Crystal & Symmetry & Case & Method & Remark & Result \\
\hline
Sb2H8IBr & P4mm & - & vdW-DF3-opt1 & - & average volume per atom 15.7 Å^3/atom \\
Y7Pd2S2 (yttrium palladium sulfide) & Imm2 & (010)-oriented surface, slab thickness = 14.9 Å & r²SCAN & - & surface energy σ 1.43 J/m^2 \\
BaCaPtAl & R3m & - & PET-MAD-S 1.6 (machine-learned potential) & - & elastic constant C44 12.49 GPa; Poisson's ratio (Voigt–Reuss–Hill average) 0.301 \\
ordered NiSi0.125Ge0.875 & R3 & - & OFR2 & - & N(E) within ~0.4 eV of EF 0.464 states/eV per atom \\
Ca-Pt-Al compound Ca2PtAl3 & R-3m & neutral Ca on the Al site (Ca_Al), supercell of 24 atoms & PBEsol & - & N(E) within ~0.4 eV of EF 0.485 states/eV per atom \\
Pt-Pd-In compound Pt4Pd5In4 & P-1 & Pb on the In site (Pb_In) (site 2 of 2), 1-in-8 replacement & PBEsol & - & N(E) within ~0.4 eV of EF 0.458 states/eV per atom \\
AsBiRh2 & P21/c & neutral vacancy on the Bi sublattice (V_Bi), 32-atom host supercell, chemical potentials taken from the elemental phases & PBEsol & - & formation energy E_f 2.25 eV \\
Au-Al compound AuAl & P-6m2 & Sn on the Al site (Sn_Al), 1-in-12 replacement & N12 & doubtful & ΔE_sub 0.56 eV \\